Within DFT-r2SCAN, NaTbP2S6 (P-1, triclinic) is found to have an average Na vibrational frequency ω_av of 112 1/cm, an average Tb vibrational frequency ω_av of 99 1/cm, an average P vibrational frequency ω_av of 418 1/cm and an average S vibrational frequency ω_av of 243 1/cm.
Within DFT-r2SCAN, Ca2PtN2 (I4/mmm, tetragonal) (T = 600 K) is found to have a cubic force at classical thermal amplitudes (% of harmonic) of 29, a 100 × τ_4ph⁻¹/τ_total⁻¹ for heat-carrying modes of 10 and a percentage contribution of tunneling to thermal conductivity of 3.
Within DFT-r2SCAN, Sr3CaIrO6 (R-3c, rhombohedral) is found to have a 298 K rms displacement ⟨u_c²⟩^(1/2) of strontium atoms of 0.075 angstrom, a root-mean-square displacement of strontium perpendicular to the c axis at 298 K of 0.078 angstrom, a 298 K rms displacement ⟨u_c²⟩^(1/2) of calcium atoms of 0.064 angstrom, a root-mean-square displacement of calcium perpendicular to the c axis at 298 K of 0.078 angstrom, a 298 K rms displacement ⟨u_c²⟩^(1/2) of iridium atoms of 0.052 angstrom and a root-mean-square displacement of iridium perpendicular to the c axis at 298 K of 0.058 angstrom.
Within DFT-r2SCAN, 2H-CuAlO2 (P63/mmc) is found to have a vibrational Helmholtz energy A_vib at 50 K of 78 meV/atom, a vibrational Helmholtz energy A_vib at 100 K of 77 meV/atom, a vibrational Helmholtz energy A_vib at 200 K of 70 meV/atom, a vibrational Helmholtz energy A_vib at 298 K of 56 meV/atom, a vibrational Helmholtz energy A_vib at 600 K of -18 meV/atom and a vibrational Helmholtz energy A_vib at 1000 K of -171 meV/atom.
CaCu3O4 (Pm-3n, cubic) was studied in PBEsol+U (remark: without LO-TO splitting), where its highest-frequency Γ mode without LO–TO splitting equals 542 1/cm.
Electrons in K3PtH5 (P4/mbm) was studied in r2SCAN with spin–orbit coupling, where its largest ratio of power factor to scattering time at 300 K equals 18 ×10¹⁰ W/(m K² s), its largest ratio of power factor to scattering time at 600 K equals 30 ×10¹⁰ W/(m K² s) and its largest ratio of power factor to scattering time at 900 K equals 35 ×10¹⁰ W/(m K² s).
Holes in Sr2ZnF6 (Cmce, orthorhombic) was studied in r2SCAN with spin–orbit coupling (remark: The holes are so heavy that they may hop rather than move in bands, which the calculation assumes), where its S at carrier concentration 1e+18 cm⁻³ and T = 300 K equals 816 uV/K, its S at carrier concentration 1e+19 cm⁻³ and T = 300 K equals 618 uV/K, its S at carrier concentration 1e+20 cm⁻³ and T = 300 K equals 419 uV/K and its S at carrier concentration 1e+21 cm⁻³ and T = 300 K equals 219 uV/K.
Within PBEsol+U, NiRhTeO6 (P4_2nm, tetragonal) is found to have a frequency of the most intense IR-active phonon of 512 1/cm, an intensity of the strongest IR band of 2396 km/mol, a total infrared absorption intensity of 9014 km/mol and an ω_LO,max of 719 1/cm.
Within r2SCAN+rVV10, SrPS4 (P-1, triclinic) (T = 300 K) is found to have a single-grain lattice thermal conductivity κ_l (a axis, 100 nm grain) of 0.69 W/(m K), an intragranular κ_lat along the b axis (grain size 100 nm) of 0.71 W/(m K) and a lattice thermal conductivity along the c axis within a single 100 nm grain of 0.97 W/(m K).
Within HSE06 with spin–orbit coupling, ordered AgGaSe1.5S0.5 (C2, monoclinic) is found to have an intrinsic Seebeck coefficient at 900 K with DOS scattering of -894 uV/K.
Within DFT-r2SCAN, TbCl2F (C2/c) (remark: without LO-TO splitting) is found to have a highest-frequency Γ mode without LO–TO splitting of 481 1/cm.
Ga2AlTe3 (C2/m) (at 600 K) was studied in r2SCAN+rVV10, where its median heat-carrier speed in the most thermally conductive direction equals 1.4 km/s and its median relaxation time of heat-carrying phonons along the highest-κ direction equals 14 ps.
LaTaO4 (Cmc21) was studied in DFT-r2SCAN (remark: signs depend on the cell's orientation), where its r51^el equals -0.42 pm/V, its r33^el equals -1.00 pm/V, its r13^el equals -0.40 pm/V, its r23^el equals -0.10 pm/V and its r42^el equals -0.09 pm/V.
CaGeIrO5 (C2/c) was studied in DFT-r2SCAN (remark: may be too low, without LO-TO splitting), where its highest phonon frequency ω_max equals 816 1/cm.
TaMn2B4 (Immm) was studied in DFT-PBEsol, where its ħω_p (majority spin) equals 3.1 eV, its majority-spin DOS at E_F equals 0.14 per eV per atom, its majority-spin electron–phonon coupling constant λ equals 0.18, its majority-spin transport electron-phonon coupling constant equals 0.19, its ħω_p (minority spin) equals 3.0 eV and its minority-spin density of states at the Fermi level equals 0.21 per eV per atom.
In the lab, Cu2SnS3 (phase not stated) shows a thermal conductivity of 2.8 W/(m K) (sample with excess chalcogen) and a thermal conductivity of 2.8 W/(m K) (sample with excess S). Within DFT-r2SCAN, Cu2SnS3 (Cmc2_1, orthorhombic) (T = 300 K) is found to have a lattice thermal conductivity (κ_l) along [100] of 6.9 W/(m K), a phonon thermal conductivity along b of 6.7 W/(m K) and a κ_lat (c axis) of 7.6 W/(m K).
full-Heusler Ru2TiGe was studied in DFT-HSE06, where its high-frequency dielectric constant equals 22.5, its refractive index n equals 4.74, its birefringence equals 0.000, its sub-gap reflectivity R equals 0.425 and its electronic polarizability equals 11.5 Å³ per formula unit.
Within r2SCAN+rVV10, TiSe3 (P2_1/m, monoclinic) (T = 300 K) is found to have a lattice heat conductivity of 3.5 W/(m K), a lattice thermal conductivity κ_pure of isotopically pure material of 3.6 W/(m K), a lattice thermal conductivity κ_L for 100 nm grains of 2.7 W/(m K), a lattice heat diffusivity of 2.0 mm²/s, a constant-volume volumetric heat capacity ρc_v of 1.79 MJ/(m³ K) and a heat-capacity-weighted anharmonic phonon linewidth as a percentage of frequency of 3.4.
BiInS2 (R-3m, rhombohedral) was studied in r2SCAN+rVV10, where its average Bi vibrational frequency ω_av equals 68 1/cm, its average In vibrational frequency ω_av equals 61 1/cm and its average S vibrational frequency ω_av equals 164 1/cm.
Within r2SCAN+rVV10, NiMnTeS (R3m) (at 300 K) is found to have a median heat-carrier speed in the most thermally conductive direction of 1.6 km/s and a median relaxation time of heat-carrying phonons along the highest-κ direction of 15 ps.
YNiAl4 (Cmcm, orthorhombic) was studied in DFT-r2SCAN, where its plasma frequency ω_p equals 4.4 eV, its root-mean-square Fermi velocity equals 0.60 ×10⁶ m/s, its ω_log equals 22 meV, its root-mean-square phonon energy ħω_2 weighted by electron–phonon coupling equals 26 meV, its EPC constant λ × second moment of the phonon energy ⟨ω²⟩ equals 220 meV² and its median phonon energy weighted by α²F(ω)/ω equals 23 meV.
Holes in Sr2ZnZrS5 (Cmc21) was studied in HSE06 with spin–orbit coupling, where its maximum PF/τ at 300 K with a Seebeck coefficient of at least 100 μV/K in magnitude equals 5.6 ×10¹⁰ W/(m K² s).
Holes in InSiTe (R-3m, rhombohedral) was studied in HSE06 with spin–orbit coupling, where its S at carrier concentration 1e+18 cm⁻³ and T = 900 K equals 400 uV/K, its S at carrier concentration 1e+19 cm⁻³ and T = 900 K equals 333 uV/K and its S at carrier concentration 1e+20 cm⁻³ and T = 900 K equals 159 uV/K.
Within r2SCAN+rVV10, MnOSe (Pnma) (at 300 K) is found to have a median heat-carrier speed in the most thermally conductive direction of 2.6 km/s and a median relaxation time of heat-carrying phonons along the highest-κ direction of 28 ps.